Simulation summary

r2SCAN+rVV10 predicts that a tetragonal LaI2Cl(3 1 0) slab [I4/m] has a surface formation energy of 0.2 J m-2.

DFT-r2SCAN gives the (2-1-16) surface of Sc3V6C8 [R-3] a surface formation energy of 1.9 J m-2.

DFT-r2SCAN gives the (211) surface of Nb3Ag [Pm-3n] a surface formation energy of 2.1 J m-2.

DFT-r2SCAN predicts that a trigonal Al4Zn2Ag3Pd3(0001) slab [P-3m1] has a surface formation energy of 1.2 J m-2.

DFT-r2SCAN gives a trigonal Be2Ti4C5(0001) slab [P-3m1] a surface formation energy of 1.9 J m-2.

r2SCAN+rVV10 gives an orthorhombic Cu2KBS3(0 0 1) slab [Pnma] a surface formation energy of 0.4 J m-2.

DFT-r2SCAN gives a hexagonal ZrLu2N3(10-14) slab [P6_3/mmc] a surface formation energy of 2.1 J m-2.

DFT-r2SCAN gives an orthorhombic ZnLi4TeO6(1 0 3) slab [Fdd2] a surface formation energy of 1.0 J m-2.

DFT-r2SCAN gives a cubic Co2W3SiC(3 1 1) slab [Fd-3m] a surface formation energy of 3.2 J m-2.

DFT-r2SCAN predicts that the (001) surface of Ca2Ta2O7 [P21] has a surface formation energy of 0.6 J m-2.

r2SCAN+rVV10 predicts that the (101) surface of BaBi2Te4 [Pnma] has a surface formation energy of 0.5 J m-2.

r2SCAN+rVV10 gives an orthorhombic PdRbCsGe2(0 0 1) slab [Pmma] a surface formation energy of 0.2 J m-2.